{"formula": "the reaction AlH2(CH2CHCH2)* → AlH2* + CH2CHCH2* on Al/Co-terminated CoAl(110)", "xc": "harmonic transition-state theory on RPBE//rev-vdW-DF2", "log10 of the forward rate constant in s⁻¹ (200 °C)": 0.1, "log10 of the forward rate constant in s⁻¹ (300 °C)": 2.0, "log10 of the forward rate constant in s⁻¹ (400 °C)": 3.3, "log10 of the backward rate constant in s⁻¹ (300 °C, per site at unit coverages)": 4.6, "log10 of the reaction probability per collision from the gas (300 °C)": 0.0}